Computed values

| compound | space group | method | result |
|---|---|---|---|
| rhombohedral RbNa₂UBr₆ | R3 | r2SCAN+U | unsigned on-site spin magnetic moment (U, w/ SOC) 2.69 μ_B; net spin moment with SOC 2.90 μB per formula unit |
| monoclinic KY₃Ag₂Se₆ | C2/m | r2SCAN+rVV10 | selenium 4p band centre (filled states only, valence band top at zero) -2.11 eV |